Simulation summary

According to r2SCAN meta-GGA, triclinic KHg (P-1, No. 2) has an E_form of -0.27 eV atom⁻¹. When it is measured, the formation enthalpy is -13.4 kcal/mol (triclinic, 298 K).

At the r2SCAN meta-GGA level, Sr4Ta3VO12 (Im-3m) shows an E_form of -3.19 eV atom⁻¹.

At the HSEsol level, tetragonal AgGa2AsS2 (P-4m2, No. 115) shows an E_form of -0.54 eV atom⁻¹.

At the r2SCAN meta-GGA level, hexagonal V3GaC2 (P63/mmc, No. 194) shows an E_form of -0.60 eV atom⁻¹.

According to r2SCAN meta-GGA, rhombohedral ScInTe2 (R-3m, No. 166) has an E_form of -1.00 eV atom⁻¹.

At the rev-vdW-DF2 level, trigonal CuSiTe3 (P-31m, No. 162) shows an E_form of 0.04 eV atom⁻¹.

According to HSEsol, rhombohedral ordered Mg0.5Hg0.5S (R-3m, No. 166) has an E_form of -0.86 eV atom⁻¹.

According to r2SCAN+rVV10, orthorhombic Ba4Bi2Cd2O10(O2) (Amm2, No. 38) has an E_form of -1.86 eV atom⁻¹.